[r2SCAN+rVV10] LiMn3S4F2 (P-3m1): enthalpy of formation = -1.54 eV atom⁻¹
[r2SCAN+rVV10+SOC] Nb2ReS2Se4 (#156): magnetic moment per atom = 0.11 μB per atom
[r²SCAN] CaBa2SiO (#12): transverse acoustic velocity vT in polycrystalline form = 2.457 km/s, Debye characteristic temperature from elastic data = 268.3 K
[GGA-PBEsol] TiIrPtAu (Pmmm) (remark: without LO-TO splitting): highest-frequency Γ mode without LO–TO splitting = 207 1/cm
[r²SCAN] BaB2PbO6 (#148) (remark: without LO-TO splitting): highest-frequency Γ mode without LO–TO splitting = 1213 1/cm
[vdW-DF] Zn2LaBaSi2 (#164): near-Fermi-level density of states (DOS, window half-width ≈ 0.2 eV) = 0.576 states/eV per atom
[r²SCAN] SnAuAg4 (#5), -2.4% uniaxial deformation along [001]: near-Fermi-level density of states (DOS, window half-width ≈ 0.2 eV) = 0.272 states/eV per atom, σ_uniaxial (tensile > 0) = -1.592 GPa
[GGA-PBEsol] rock-salt zinc(II) oxide: calculated bandgap energy = 0.89 eV [experiment: ZnO (phase not stated): band gap 3.37 eV (intrinsic ZnO)]